When gaseous Ti(OH) (name: hydroxotitanium) is calculated with r2SCAN-D4//ωB97X-D3(BJ) (remark: not checked against measurements; a ground state's spin is unsure; an electronic state is unsure), the first adiabatic ionization energy is 6.43 eV.
We ran HSE06 ΔSCF on r2SCAN+rVV10 geometries on an F atom (in C5HF6O2; bonded to C; F-C 1.35 Å; one of 3 alike) of reacted hexafluoroacetylacetone (enol) (split into C5HF6O2 (on Ga and O) and H (on O)) on bare β-Ga2O3(010) (coverage 0.73 per nm²) (remark: not checked against measurements; the surface is metastable, as it has a lower form; other products may be lower) and found that its F 1s binding energy minus that of F bonded to C in gaseous hexafluoroacetylacetone at 1.35 Å from its non-hydrogen neighbor is -1.16 eV.
We ran r2SCAN+rVV10 on the reaction Hf-O + H2 → Hf-H + H-O of one molecule with one Hf-O bond in amorphous-phase HfO2 (in the final state, for one site chosen for a low-lying TS (bond length 1.92 Å, attacked Hf neighbors: 7 O, leaving O neighbors: 2 Hf, Hf–O–Hf angle: 113°)) (remark: a learned potential made the glass; other bonds change too; the attacked bond doesn't fully break) and found that its partial charge of the attacked hafnium from Bader analysis is 2.59 e, its partial charge (Bader) on the leaving O is -1.31 e, its Bader charge on the attacking H atom of the molecule is -0.54 e and its net atomic charge of the transferred H from Bader analysis is 0.64 e.
We ran HSE06 on r2SCAN+rVV10 geometries on polar orthorhombic HfO2 (space group 29) with a cation-site Sn fraction of 18.8% (σ = 0, Hf26Sn6O64 SQS (one configuration), homogeneous P reversal through P4_2/nmc) (remark: the tetragonal structure is distorted) and found that its theoretical band-gap energy (at the transition state) is 5.4 eV.
We ran DFT (r2SCAN) on an O atom (bonded to 1 Ga and 2 Zn; 3.83 Å from the defect) at an O vacancy holding two H (charge +2; as one H on metal and a hydroxyl; the missing O was bonded to 2 Ga and 1 Zn; nearest metals Ga at 1.4 Å, Zn at 1.9 Å, Ga at 2.3 Å, Zn at 3.6 Å and Zn at 3.6 Å) in amorphous Ga-Zn-O with Ga:Zn = 1:5 (remark: not checked against measurements; a learned potential made the glass; includes a lasting rearrangement of the glass; without the cell's charged background, about 0.2 eV higher per unit of positive charge; with the core hole its sign may differ) and found that its ΔEB(O 1s, initial state) with respect to the pristine-film O average is -0.36 eV and its initial-state O 1s core-level binding energy shift relative to the same atom in the defect-free structure is -0.18 eV.
We ran DFT (r2SCAN) on a Zn atom (bonded to 5 O; 3.55 Å from the defect) at an O vacancy holding one H (charge +1; as H on metal; the missing O was bonded to 2 In and 1 Zn; nearest metals In at 2.0 Å, In at 2.1 Å, Zn at 2.2 Å, Zn at 3.1 Å and Ga at 3.2 Å) in amorphous InGaZnO4 of low density (5.24 g/cm³) (remark: not checked against measurements; a learned potential made the glass; without the cell's charged background, about 0.2 eV higher per unit of positive charge; with the core hole its sign may differ) and found that its ΔEB(Zn 1s, initial state) with respect to the pristine-film Zn average is 0.11 eV and its initial-state Zn 1s core-level binding energy shift relative to the same atom in the defect-free structure is -0.03 eV.
We ran HSE06 (partly with r2SCAN force constants) + T-matrix and Boltzmann transport on a vacancy on As's site in zinc-blende InAs (F-43m) (charge +3, no free-carrier scattering, 1e20 defects/cm³) (remark: the same calculation in r2SCAN missed its lab check on dopants that give free carriers; the defect's scattering is probably a little low; a lower structure may have been missed; this charge state may not be the stable one) and found that its drop in κ_lat at T = 300 K is 66 % and its thermal resistivity increment ΔW (300 K) is 71 m K/kW.
When the reaction O-H* + RuCpEt(CO)2 → O-Ru(C5H5)(CO)2* + C2H6 (RuCpEt(CO)2 = dicarbonyl(cyclopentadienyl)(ethyl)ruthenium) at a full inhibitor layer of (dimethylamino)trimethylsilane (bound by SiMe3(NMe2) + H* → SiC3H9* + C2H7N; 2.8 per nm²), less one molecule per cell, on amorphous SiO2 with 4.1 OH per 100 Å² of surface (1.45 nm² supercell) is calculated with rev-vdW-DF2//r2SCAN+rVV10 (remark: not checked against measurements; a spectator ligand has slipped on or left its metal; one patch of a glass that a learned potential made; the slab has a lower form), the TS energy relative to separated reactants is 2.11 eV, the ETS − EIS, with the adsorbed state as initial state (IS) is 2.79 eV and the transition-state destabilization by the inhibitor (positive if raised), inhibited minus uninhibited surface at their respective best sites is 1.97 eV.
We ran ωB97M-V//ωB97X-D3(BJ) on gas-phase negative ion formation via e⁻ + GeCl3I → GeCl2I⁻ + Cl (remark: not checked against measurements) and found that its thermochemical onset at 0 K is -0.19 eV.
When gaseous OsI⁻ (quintet, anion of: osmium monoiodide) is calculated with ωB97X-D3(BJ), the net atomic charge of osmium in the Hirshfeld scheme is -0.54 e, the net atomic charge of iodine in the Hirshfeld scheme is -0.46 e, the net Hirshfeld spin population at the Os site is 3.74 and the net Hirshfeld spin population at the I site is 0.26.
When the gas-phase dissociation MoCp(OH)2 → MoCp(OH) + OH is calculated with B2GP-PLYP-D3(BJ)//ωB97X-D3(BJ) (remark: not checked against measurements; a ground state's spin is unsure), the bond strength (BDE, 0 K) is 3.63 eV.
We ran DFT (r2SCAN) on the H_i–F_i pair in fluorite CaF2 (most favourable atomic arrangement for each defect charge) (remark: not checked against measurements) and found that its relaxation volume in charge state 0 is 9.5 Å³, its dE_f/dε for biaxial strain in the (001) plane, tension positive, q = 0 is -76 meV/%, its rate of change of the formation energy with uniaxial-stress tensile strain along [110], q = 0, lowest value over orientations is -36 meV/% and its rate of change of the formation energy with uniaxial-stress tensile strain along [110], q = 0, highest value over orientations is -4 meV/%.
When HF2⁻-induced Si–O bond scission in Si(OSiH3)2(CH3)–OSiH3 (low-k OSG cluster model) in aqueous solution (microsolvated by 3 extra waters, 1 mol/L etchant, associative route) is calculated with PBE0-D3(BJ)/SMD//B3LYP-D4 (remark: this method missed its lab check), the activation free energy at 25 °C (largest rise from the reactants or any earlier minimum) is 72.1 kJ mol⁻¹ and the log10(k_Eyring/s⁻¹) per bond at 25 °C with 1 mol/L etchant is 0.2.
When an O vacancy with added 2 F near the interface of amorphous Al2O3 on amorphous InGaZnO4 (1.2 Å into the amorphous Al2O3 from interface 1) is calculated with hybrid DFT (HSE06) (remark: one site in one model; includes a wider rearrangement of the stack; a lower structure may be missing; not checked against measurements), the energy change on passivation, atoms exchanged with F2 molecules, Fermi level at midgap of amorphous InGaZnO4 (negative if exothermic) is -4.00 eV and the energy of the passivation reaction with 2 HF that releases H2 (negative = exothermic), EF at midgap of amorphous InGaZnO4 is 1.81 eV.
When the surface reaction MoBr4* + B* ⟶ MoBr3* + BBr* on the Mo(110) slab is calculated with optB88-vdW//rev-vdW-DF2 (remark: the same calculation in rev-vdW-DF2 missed its lab check; only an estimate, as no saddle converged; a reactant or product has no intact minimum; further bonds break past the saddle), the activation barrier from reactants adsorbed at infinite separation is 0.88 eV.
We ran ωB97M-V/SMD//B3LYP-D4 with no outer waters on the aqueous [Cu(C4H5NO4)(H2O)3] complex (octahedral, doublet, ligand bound by 1 amine N and 2 carboxyl O; ligand, in any protonation state: iminodiacetate) and found that its E_HOMO is -9.585 eV, its energy of the lowest unoccupied molecular orbital (which may be diffuse) is -0.144 eV, its solvation energy ΔE_solv in implicit solvent is -201.9 kJ mol⁻¹ and its total dipole μ_tot is 8.25 D.
When CH2NH on CsCl-type RuSi(110) terminated by both Ru and Si is calculated with optB88-vdW//rev-vdW-DF2 (remark: the same calculation in rev-vdW-DF2 missed its lab check on binding energies), the Gibbs free energy change on adsorption (harmonic) at 200 °C and 10 Pa is 0.19 eV, the Gibbs free energy change on adsorption (harmonic) at 300 °C and 10 Pa is 0.46 eV and the Gibbs free energy change on adsorption (harmonic) at 400 °C and 10 Pa is 0.74 eV.
We ran PBEsol ΔSCF on r2SCAN+rVV10 geometries on a C atom (bonded to O and W, and to Si of the surface) of intact adsorbed W(CO)6 on clean NiSi(010) slab (Miller indices referred to the Pnma cell with b shortest) (adsorption density 0.89 nm⁻²) (remark: its lab check passed, but had no case like this; the thin slab distorts; the surface is metastable, as it has a lower form; a bond of the surface opens) and found that its binding energy of the C 1s photoemission line (zero at the Fermi level, calibrated using one measured line) is 284.53 eV.
We ran LC-ωPBE-D3(BJ)/SMD//B3LYP-D4 on acid hydrolysis of the Hf–N bond by aqueous H3O⁺ in the Hf(OH)3-NH2 cluster model of an oxidized hafnium nitride surface (hydrolytic pathway, 1 M etchant, 3 added explicit waters) (remark: this method missed its lab check; the metal has fewer neighbors than in many solids, so may react far more easily than its film; the metal may hold too few waters; ωB97M-V's barriers on metals are below measured ones) and found that its activation free energy at 25 °C (largest rise from the reactants or any earlier minimum) is 52.8 kJ mol⁻¹ and its log10(k_Eyring/s⁻¹) per bond at 25 °C with 1 mol/L etchant is 3.5.
We ran ωB97M-V//ωB97X-D3(BJ) on dissociative ionization of gaseous MgBr(OH) to MgBr⁺ + OH + 2e⁻ by electron impact (remark: not checked against measurements) and found that its thermochemical onset at 0 K is 12.17 eV.
When CH3 adsorbed on Al-terminated θ-CuAl2(001) precovered with 6.8 CH3 per nm² (surface cell area 1.46 nm²) is calculated with optB88-vdW//rev-vdW-DF2 (remark: the same calculation in rev-vdW-DF2 missed its lab check on clean surfaces; the surface itself rearranges), the Ead (negative = bound) is -1.76 eV and the change in adsorption energy relative to the clean surface (positive = weaker binding) is 0.53 eV.
We ran ωB97M-V//PBE0-D3(BJ) on the gas-phase reaction GaCl2(OtBu) → GaCl(OtBu) + Cl (remark: not checked against measurements) and found that its BDE at 298 K is 408.8 kJ mol⁻¹, its reaction free energy at 298 K and 1 bar is 367 kJ mol⁻¹, its reaction free energy at 500 K and 1 bar is 339 kJ mol⁻¹ and its reaction free energy at 700 K and 1 bar is 310 kJ mol⁻¹.
When a bilayer of MoSSe (Se-Mo-S from the bottom) on MoSSe (S-Mo-Se from the bottom) midway between AbA BcB and AbA CaC stacking (registry given bottom first, anions in caps, symmetric dual-gate FET doping, electronic T = 300 K, frozen ions) is calculated with DFT-LDA (remark: not checked against measurements), the Fel − Fel(AbA BcB) at 3×10¹³ electrons per cm² is 17.29 meV per unit cell.
When the gas-phase dissociative ionization e⁻ + GeHEt2 → GeHEt + C2H5⁺ + 2 e⁻ is calculated with ωB97M-V//ωB97X-D3(BJ) (remark: not checked against measurements), the thermochemical onset at 0 K is 9.89 eV.
We ran vdW-DF2 on SiMe3(NHSiMe3) adsorbed on bare Pt(111) (undissociated, 0.94 molecules/nm²) (remark: the same calculation in r2SCAN+rVV10 missed its lab check; at best metastable, as a reacted form is lower in r2SCAN+rVV10) and found that its energy of adsorption, negative when adsorption is favorable is -0.77 eV.
When a vacancy of W beside an adatom of H in free-standing monolayer 2H-WSe2 is calculated with hybrid DFT (HSE06) (remark: a lower bound, as the guest's own compounds aren't counted; not checked against measurements), the formation energy in charge state 0, W-rich conditions, with H in equilibrium with H2 gas is 5.77 eV and the formation energy in charge state 0, Se-rich conditions, with H in equilibrium with H2 gas is 3.82 eV.
When gaseous [AlI3]2 (name: aluminium triiodide dimer) is calculated with PBE0-D3(BJ)//ωB97X-D3(BJ), the vertical ionisation energy (VIE) is 8.72 eV.
We ran LDA + Kubo-Greenwood on PBEsol geometries on silicon atoms randomly occupying osmium lattice sites in OsSi (Pm-3m, No. 221) (12% of Os sites, equivalent to 6.1 per 100 total lattice sites, no thermal vibrations, isotropic average) (remark: not checked against measurements; spin-orbit coupling, which is left out, would probably raise it; many defects may have changed form on relaxing) and found that its residual electrical resistivity is 61.5 μΩ cm and its ratio of residual resistivity ρ0 to defect content is 10 μΩ cm per % of sites.
We ran rev-vdW-DF2 on bond scission in CCCC* to give CCC* and C* on a δ-Ni2Si(100) slab terminated by Ni atoms (bulk cell with b < a < c) and found that its breaking C–C bond length in the transition state is 2.09 Å, its magnitude of the imaginary frequency at the transition state in the rigid-slab approximation is 319 cm⁻¹, its net charge on the adsorbate at the saddle point (Bader partitioning) is -1.99 e and its ZPE correction to the forward barrier is -0.09 eV.
We ran r2SCAN-D4//PBE0-D3(BJ) on the gas-phase reaction GaCl2(NiPr2) → GaCl2 + NiPr2 (remark: not checked against measurements) and found that its BDE at 298 K is 279.4 kJ mol⁻¹.
We ran hybrid DFT (HSE06) on wurtzite AlN with 8.33% Si on the cation sublattice and 8.33% C on the anion sublattice (cell and ions relaxed to zero stress, one Al44Si4C4N44 SQS cell, single ferroelectric domain) (remark: not checked against measurements) and found that its piezoelectric modulus e33 is 1.56 C/m², its piezoelectric modulus e31 is -0.60 C/m², its piezoelectric modulus e15 is -0.30 C/m² and its effective e31 of a clamped film is -1.04 C/m².
We ran PBEsol (partly with r2SCAN force constants) + T-matrix and Boltzmann transport on Ca_Ga in α-GaN (q = -1, defect density 1×10²⁰ cm⁻³, without phonon-carrier scattering) (remark: the same calculation in r2SCAN missed its lab check on dopants that give free carriers; the defect's scattering is probably a little low) and found that its average inverse phonon lifetime due to defects at 1 THz is 0.17 ns⁻¹, its average inverse phonon lifetime due to defects at 1.5 THz is 0.91 ns⁻¹, its average inverse phonon lifetime due to defects at 2 THz is 3.1 ns⁻¹, its average inverse phonon lifetime due to defects at 3 THz is 26 ns⁻¹, its average inverse phonon lifetime due to defects at 4 THz is 70 ns⁻¹ and its average inverse phonon lifetime due to defects at 6 THz is 18 ns⁻¹.